Computed values

- triclinic tellurium tetrabromide (TeBr$_{4}$) [P$\bar{1}$], neutral interstitial lithium atom (Li$_\text{i}$), supercell size: 30 atoms: DD-PBE0 (remark: doubtful) calculated maximum gap around the Fermi energy 1.518 eV